Calculated properties

Compound & Symmetry & System & Functional & Result \\
\hline
Mg$_{5}$Zr$_{4}$ & I4/mmm, No. 139 & (110)-plane biaxial strain: +2% & r2SCAN+D3(BJ) & electronic density of states near the Fermi level (within about 0.2 eV) 0.618 states/eV per atom; strain-induced change in total energy 4.878 meV atom⁻¹; mean in-plane stress (negative in compression) 1.693 GPa \\
WNi4Al3 & I4/mmm & -1% uniaxial strain along [001] & r2SCAN+rVV10 & electronic density of states near the Fermi level (within about 0.2 eV) 0.479 states/eV per atom; strain-induced change in total energy 0.523 meV atom⁻¹; stress along the uniaxial loading direction (positive for tension) -1.579 GPa \\